Formula & System & Theory & Remark & Lowest segregation energy, referenced to a substitutional site in bulk Al$_3$Sc (negative values favour segregation) [eV] \\
\hline
S-for-Sc substitution at the Σ11 (113) symmetric [1$\bar{1}$0] tilt GB in Al$_3$Sc (L1_2) & A = 1.11 nm² per solute & RPBE & not checked against measurements; the solute relaxes over 1 Å off that site & -1.43 \\